{"compound": "Ag₃GeF₇", "space_group": "R3m, #160", "system": "same cell size and shape as Ag₃TiF₇", "method": "DFT-HSE06", "onset of the high-absorption region (α ≥ 10/μm) [eV]": 4.434, "optical reflectance for 589 nm light [%]": 6.510, "index of refraction n for 589 nm light": 1.685, "extinction coefficient at 589 nm": 0.000, "index of refraction n for 193 nm light": 1.634, "extinction coefficient at 193 nm": 0.454}
{"compound": "C₅H₈Te₃", "space_group": "C2/c, #15", "system": "at p = 6 GPa", "method": "HSE06+D3", "longest Te–neighbour distance in the first coordination sphere [Å]": 2.142, "volume change [%]": -28.34}
{"compound": "Y₂AuZn", "space_group": "Fm3̄m, #225", "method": "BLYP", "formation energy [eV per atom]": -0.67}
{"compound": "Li₃Y₃AgCuZn", "space_group": "P6̄, #174", "method": "mBEEF", "density of electronic states g(E) within roughly 0.2 eV on either side of the Fermi level [states/eV per atom]": 0.890}